DFT results

Compound & Symmetry & System & Method & Remark & Result \\
\hline
AlAsN$_{2}$O & Cc & (010) face, 5.8 Å film & DFT-PBEsol & - & E$_{surf}$ 1.6 J/m² \\
Fe2SeTe & P-6m2 & Cl substituting for Se, 1 in 8 & DFT-PBE & - & DOS within ~0.4 eV of E$_{F}$ 1.063 states/eV per atom; spin polarisation in the vicinity of the Fermi level -46.85 %; total spin moment m$_{s}$ of the cell 36.71 Bohr magnetons; largest single-site spin moment (m$_{max}$) 2.444 Bohr magnetons \\
Ta$_{2}$WMo$_{3}$C$_{3}$N$_{3}$ & P31m & - & r2SCAN+rVV10 & doubtful: it includes the strain energy of another functional's geometry & E$_{form}$ -0.5 eV per atom \\
Ta$_{2}$Nb$_{2}$C$_{3}$ & R3m & point defect $\mathrm{Hf_{Ta}}$ (3-fold site), 1 in 8 & DFT (r2SCAN) & - & substitution energy E$_{sub}$ -0.4 eV \\
WMoC$_{2}$ & Pmm2 & point defect $\mathrm{P_{C}}$ (next to 4 Mo and 2 W), 25% P & DFT-PBE & - & DOS within ~0.4 eV of E$_{F}$ 0.220 states/eV per atom \\
zircon-type ThSiO$_{4}$ & - & (110) face, 5.0 Å film & hybrid DFT (HSE06) & - & calculated band gap 5.3 eV \\
Nb$_{2}$C & P$\bar{3}$m1 & (10$\bar{1}$0) face, 5.4 Å film & DFT-PBE & - & nearest-neighbor distance averaged over all atoms 2.127 Å; slab thickness between the outermost nuclei 3.999 Å; minimum interatomic distance 2.096 Å \\
alpha-TiCl3 & R-3 & sheet, 1 layer & PBE+D3(BJ) & - & cleavage energy 0.2 J/m² \\